## KCr3O8 (space group C2/m), spins alternating (010) planes
GGA-PBE results
total magnetic moment per atom: 0.0 μB/atom

## CrS2 (space group I-42d)
rev-vdW-DF2 results
total magnetic moment per atom: 0.7 μB/atom

## Ca2Cr6P5 (space group I4/mmm)
GGA-PBE results
total magnetic moment per atom: 0.0 μB/atom

## Sc2Fe17C3 (space group R-3m), +2.4% uniaxial strain along [0001]
revPBE results
total magnetic moment per atom: 1.4 μB/atom

## EuLa2Ni3Zn (space group Cmcm)
PBE+U results
total magnetic moment per atom: 1.0 μB/atom

## Ti6Co3Al7 (space group Pmm2), at 15 GPa
r²SCAN results
total magnetic moment per atom: 0.2 μB/atom

## MgMnTi4O8 (space group F-43m)
GGA-PBE results
total magnetic moment per atom: 0.2 μB/atom

## CoAg (space group P-6m2), -1.2% uniaxial strain along [11-20]
GGA-PBEsol results
total magnetic moment per atom: 0.8 μB/atom

## MnNi3F8 (space group P2/m), -2.4% biaxial strain in the (001) plane
LAK results
total magnetic moment per atom: 0.2 μB/atom

## SrCaRu2O6 (space group I-42m), +1.5% uniaxial strain along [110]
GGA-PBEsol results
total magnetic moment per atom: 0.1 μB/atom

## Fe4Pd (space group R-3m)
GGA-PBEsol results
total magnetic moment per atom: 2.2 μB/atom

## Cr2PAs (space group P-6m2), at 3 GPa
optB88-vdW results
total magnetic moment per atom: 1.1 μB/atom

## MnNi2CoB2 (space group Cm)
GGA-PBEsol results
total magnetic moment per atom: 0.5 μB/atom

## BaFeV3O10 (space group P-1)
PBE+U results
total magnetic moment per atom: 0.0 μB/atom

## Pb5V4SnO15 (space group Cm)
PBE+U results
total magnetic moment per atom: 0.0 μB/atom

## MnBr2 (space group C2/m), +4.5% shear strain between [010] and [001]
HSEsol results
total magnetic moment per atom: 0.0 μB/atom

## MnAs (space group P63/mmc)
GGA-PBE results
total magnetic moment per atom: 1.2 μB/atom
lab value: saturation moment per atom = 1.7 μB (NiAs type)

## Y3Ni13B2 (space group P6/mmm), at 3 GPa
LDA results
total magnetic moment per atom: 0.0 μB/atom
lab value: Y3Ni13B2 (phase not stated) at ambient pressure: saturation moment per atom = 0.0139 μB (5 K, in 5 T, weak ferromagnetism)

## LaGdCuO4 (space group I4mm), +0.75% biaxial strain in the (001) plane
GGA-PBE results
total magnetic moment per atom: 1.0 μB/atom

## Ba2La2MnO6 (space group I4/mmm), -0.5% uniaxial strain along [110]
GGA-PBEsol results
total magnetic moment per atom: 0.4 μB/atom

## Zr8Co3Cu (space group C222)
GGA-PBE results
total magnetic moment per atom: 0.0 μB/atom

## VSiCSn (space group R3m)
vdW-DF-C09 results
total magnetic moment per atom: 0.4 μB/atom

## Co3GeSi2 (space group Cmmm), +2% biaxial strain in the (010) plane
LDA results
total magnetic moment per atom: 0.2 μB/atom

## B20 MnSi, -1.5% biaxial strain in the (001) plane
revTPSS results
total magnetic moment per atom: 0.5 μB/atom
lab value: unstrained MnSi (P213): saturation moment per atom = 0.2 μB (below Curie temperature)